Computed values

Ag3Br2I (1 1 0) (I4/mmm, no. 139), 8.7 Å film by DFT-PBEsol => electron affinity (EA) 4.4 eV
Al2NP (11-20) (P3m1, no. 156), 6.9 Å film by HSEsol => electron affinity (EA) 3.5 eV
CrGaS2Br2 (Pmm2), sheet, 2 layers by DFT (LDA) => electron affinity (EA) 5.7 eV
Cd6S3TeSe2 (10-10) (P31m, no. 157), 13.0 Å film by DFT (r2SCAN) => electron affinity (EA) 4.3 eV
antifluorite lithium oxide (1 1 1), 7.9 Å film by HSE06@PBE => electron affinity (EA) 0.9 eV
CdHgS2, (11-20) film, about 8 Å thick ({110} on the underlying cubic axes) by RPBE+D3 => electron affinity (EA) 4.5 eV
BVS4 (1 0 0) (I-4, no. 82), 5.0 Å film by hybrid DFT (HSE06) => electron affinity (EA) 4.8 eV
Ga2NAs (11-20) (P3m1, no. 156), 3.6 Å film by DFT-PBEsol => electron affinity (EA) 3.3 eV
GaAlPSb (11-20) (P3m1, no. 156), 4.1 Å film by hybrid DFT (HSE06) => electron affinity (EA) 3.6 eV
CaO (quicklime), (0 0 1) facet, 14.5 Å film by DFT (LDA) => electron affinity (EA) 1.0 eV [measured: CaO (Fm-3m): electron affinity = 0.8 eV (approximate)]
CdZn2S3 (1 0 0) (I-4m2, no. 119), 3.9 Å film by DFT-PBE => electron affinity (EA) 3.6 eV
K2PtC2, (11-20) thin film, about 10 Å thick (on the ordered crystal's own axes), with Rb for the outermost K by HSE06@PBE => electron affinity (EA) 1.1 eV
GeSiO4 (1 0 0) (Pmn21, no. 31), 8.4 Å film by PBE+D3(BJ) => electron affinity (EA) 5.7 eV
Ga6TeS2Se3, two-dimensional structure by DFT (LDA) (remark: doubtful) => electron affinity (EA) 4.2 eV
InAlN2 (11-20) (P3m1, no. 156), 5.0 Å film by HSE06@PBE => electron affinity (EA) 4.2 eV
orthorhombic lithium magnesium nitride (0 0 1), 7.5 Å film by DFT-PBEsol => electron affinity (EA) 2.6 eV